Computed values

crystal  system  functional  remark  In 1s XPS binding energy shift (initial-state approximation) referenced to the mean of all In sites in the defect-free film [eV]  initial-state contribution to the In 1s binding energy shift, referenced to the same atom with no defect present [eV]
amorphous InGaZnO₄ cooled from the melt at 3 K/ps  In atom (bonded to 5 O and 1 H; to 6 O without the defect; 1.93 Å from the defect) at an O vacancy holding one H (charge -1; as H on metal; the missing O was bonded to 2 In, 1 Ga and 1 Zn; nearest metals Zn at 1.7 Å, Ga at 1.7 Å, In at 2.0 Å, In at 2.3 Å and Zn at 3.2 Å)  r2SCAN meta-GGA  not checked against measurements; a learned potential made the glass; it may ionize in a larger cell; metals trap two of the electrons, and in HSE06 such forms are almost never as stable as charge +1; without the cell's charged background, about 0.2 eV higher per unit of positive charge; with the core hole its sign may differ  -0.37  -0.53